- (010)-oriented monoclinic Sr3RuC4 surface [C2/m], 3.7 Å slab: PET-OMat-S (machine-learned potential) surface energy 0.69 J m⁻²